{"compound": "SrSc2In3", "space_group": "P4/mmm", "method": "r²SCAN", "interband imaginary permittivity ε″ at 0.5 eV": 20, "interband imaginary permittivity ε″ at 0.75 eV": 57, "interband imaginary permittivity ε″ at 1 eV": 38, "interband imaginary permittivity ε″ at 1.25 eV": 32, "interband imaginary permittivity ε″ at 1.5 eV": 21, "interband imaginary permittivity ε″ at 2 eV": 20}
{"compound": "Sc3N2", "space_group": "P-3m1", "method": "r²SCAN", "interband imaginary permittivity ε″ at 3 eV": 3.9, "interband imaginary permittivity ε″ at 5 eV": 7.7}
{"compound": "CaAgSi2", "space_group": "Cmcm", "method": "r²SCAN", "interband imaginary permittivity ε″ at 0.5 eV": 43, "interband imaginary permittivity ε″ at 0.75 eV": 43, "interband imaginary permittivity ε″ at 1 eV": 19, "interband imaginary permittivity ε″ at 1.25 eV": 17, "interband imaginary permittivity ε″ at 1.5 eV": 16, "interband imaginary permittivity ε″ at 2 eV": 13}
{"compound": "ordered TaW0.75Mo0.25", "space_group": "Pmmm", "method": "r²SCAN", "interband imaginary permittivity ε″ at 0.5 eV": 29, "interband imaginary permittivity ε″ at 0.75 eV": 23, "interband imaginary permittivity ε″ at 1 eV": 23, "interband imaginary permittivity ε″ at 1.25 eV": 23, "interband imaginary permittivity ε″ at 1.5 eV": 24, "interband imaginary permittivity ε″ at 2 eV": 14}
{"compound": "YTiGe3", "space_group": "P63/mmc", "method": "r²SCAN", "interband imaginary permittivity ε″ at 0.5 eV": 30, "interband imaginary permittivity ε″ at 0.75 eV": 30, "interband imaginary permittivity ε″ at 1 eV": 26, "interband imaginary permittivity ε″ at 1.25 eV": 33, "interband imaginary permittivity ε″ at 1.5 eV": 26, "interband imaginary permittivity ε″ at 2 eV": 20}
{"compound": "HfZr2IrCu2Al3", "space_group": "Amm2", "method": "r²SCAN", "interband imaginary permittivity ε″ at 3 eV": 13, "interband imaginary permittivity ε″ at 5 eV": 9.6}
{"compound": "DyHg", "space_group": "Pm-3m", "method": "r²SCAN", "interband imaginary permittivity ε″ at 3 eV": 13, "interband imaginary permittivity ε″ at 5 eV": 5.9}
{"compound": "BaPtCuAl5", "space_group": "Imm2", "method": "r²SCAN", "interband imaginary permittivity ε″ at 0.5 eV": 36, "interband imaginary permittivity ε″ at 0.75 eV": 36, "interband imaginary permittivity ε″ at 1 eV": 25, "interband imaginary permittivity ε″ at 1.25 eV": 27, "interband imaginary permittivity ε″ at 1.5 eV": 23, "interband imaginary permittivity ε″ at 2 eV": 22}
{"compound": "Y2Ni2Ag3", "space_group": "Cmmm", "method": "r²SCAN", "interband imaginary permittivity ε″ at 0.5 eV": 52, "interband imaginary permittivity ε″ at 0.75 eV": 47, "interband imaginary permittivity ε″ at 1 eV": 36, "interband imaginary permittivity ε″ at 1.25 eV": 30, "interband imaginary permittivity ε″ at 1.5 eV": 24, "interband imaginary permittivity ε″ at 2 eV": 17}
{"compound": "Ba2Pt3AgBi4", "space_group": "P-4m2", "method": "r2SCAN+rVV10", "interband imaginary permittivity ε″ at 3 eV": 11, "interband imaginary permittivity ε″ at 5 eV": 8.3}
{"compound": "Ca2ScRh5Si2", "space_group": "P4/mbm", "method": "r²SCAN", "interband imaginary permittivity ε″ at 3 eV": 8.3, "interband imaginary permittivity ε″ at 5 eV": 9.3}
{"compound": "MoZnGa2", "space_group": "I4/mmm", "method": "r²SCAN", "interband imaginary permittivity ε″ at 3 eV": 21, "interband imaginary permittivity ε″ at 5 eV": 25}
{"compound": "MnIr7", "space_group": "Fm-3m", "method": "r²SCAN", "interband imaginary permittivity ε″ at 0.5 eV": 192, "interband imaginary permittivity ε″ at 0.75 eV": 91, "interband imaginary permittivity ε″ at 1 eV": 57, "interband imaginary permittivity ε″ at 1.25 eV": 44, "interband imaginary permittivity ε″ at 1.5 eV": 43, "interband imaginary permittivity ε″ at 2 eV": 30}
{"compound": "Sr2PdSb2", "space_group": "C2/m", "method": "r2SCAN+rVV10", "interband imaginary permittivity ε″ at 0.5 eV": 1.7, "interband imaginary permittivity ε″ at 0.75 eV": 7.7, "interband imaginary permittivity ε″ at 1 eV": 9.3, "interband imaginary permittivity ε″ at 1.25 eV": 10, "interband imaginary permittivity ε″ at 1.5 eV": 12, "interband imaginary permittivity ε″ at 2 eV": 12}
{"compound": "LiPtF6", "space_group": "R-3", "method": "r²SCAN", "interband imaginary permittivity ε″ at 0.5 eV": 4.1, "interband imaginary permittivity ε″ at 0.75 eV": 0.01, "interband imaginary permittivity ε″ at 1 eV": 0.00, "interband imaginary permittivity ε″ at 1.25 eV": 0.00, "interband imaginary permittivity ε″ at 1.5 eV": 0.00, "interband imaginary permittivity ε″ at 2 eV": 0.82}
{"compound": "Au6GaSn2", "space_group": "C2/m", "method": "r²SCAN", "interband imaginary permittivity ε″ at 3 eV": 9.6, "interband imaginary permittivity ε″ at 5 eV": 4.7}